Calculated properties

A Zn atom (with a share of the trapped electrons; neighbours O at 1.99, 2.00 and 2.02 Å; nearest metal Zn at 2.48 Å; 1.78 Å from the defect) at an O vacancy (charge 0; the missing O was bonded to 4 Zn; nearest metals Zn at 1.6 Å, Zn at 1.7 Å, Zn at 1.8 Å, Zn at 2.4 Å and Zn at 3.4 Å) in amorphous indium-zinc oxide (1:2 In:Zn) was studied in r2SCAN ΔSCF (remark: not checked against measurements; a learned potential made the glass), where its Zn 2p core-level binding energy shift relative to the Zn average in the defect-free film equals -0.05 eV.